[r2SCAN] Hf2CoNi2Si4 in P3m1, neutral Ni vacancy (7-fold site), 36-atom cell: average displacement of first-nearest-neighbor atoms away from the defect site = -0.163 Å, largest host-atom relaxation distance = 0.534 Å
[SevenNet-l3i5 (machine-learned potential)] Mn₃Sb₂ in No. 166, (10-11) facet, 17.9 Å film: surface energy γ = 0.85 J m⁻²
[PBEsol] SrLaAl₂O₆ in No. 123: mean atomic volume = 10.8 Å³ per atom
[PBEsol] YScAlN3 in P3m1: computed HOMO-LUMO gap = 0.025 eV
[PBE0] In₇GaAs₅Sb₃ in No. 160, neutral interstitial arsenic, 48-atom cell (remark: doubtful): net spin magnetic moment per cell = 0.500 μ_B, largest single-site spin moment (m_max) = 0.176 μ_B
[PBEsol] MgZrRuRh in No. 216, (110) facet, 6.7 Å film: work function = 4.39 eV
[AM05] β-ZrSi in Cmcm, Pb substituting for Si, 1 in 12 (remark: doubtful: it includes the strain energy of another functional's geometry): energy of substitution = 2.82 eV
[PET-OMAD-S+D3(BJ) (machine-learned potential)] ZrS₂IBr in No. 2: mean atomic volume = 25.4 Å³ per atom
[BEEF-vdW] La₂Pd₄Ge₃As in No. 99, neutral vacancy on the lanthanum sublattice (next to 4 As, 4 Ge and 8 Pd), 30-atom cell: density of states N(E) averaged over approximately EF ± 0.4 eV = 0.589 states/eV per atom
[r2SCAN+SOC] LaCu₂GeSi in No. 107: density of states N(E) averaged over approximately EF ± 0.4 eV = 0.270 states/eV per atom
[r2SCAN+D4] Zn7SSe6 in Imm2, neutral Se vacancy (site 3 of 3), 28-atom cell, from the pure elements: E_f = 3.95 eV
[PBEsol+DMFT] MnRh₅ in No. 123, neutral vacancy on the rhodium sublattice (site 2 of 3), 48-atom cell: maximum dynamically screened moment of a d shell in the paramagnetic state = 3.467 μ_B, largest instantaneous d-shell magnetic moment = 3.669 μ_B
[r2SCAN] Mg3PtAu2 in P4/mmm, (110) surface, 9.0 Å film: surface energy γ = 1.05 J m⁻²
[r2SCAN+SOC] HfPdSn in No. 186, neutral antisite tin on the hafnium sublattice, 36-atom cell, from the pure elements (remark: doubtful: it includes the strain energy of another functional's geometry): E_f = 2.39 eV
[HISS] ZnWO4 in P2/c, Hf substituting for W, 1 in 4: computed maximum gap around the Fermi energy = 4.996 eV, computed HOMO-LUMO gap = 0.185 eV
[PET-MAD-S 1.6 (machine-learned potential)] stannite Cu2ZnSiTe4 in I-42m, C substituting for Si, 1 in 5: energy of substitution = 3.53 eV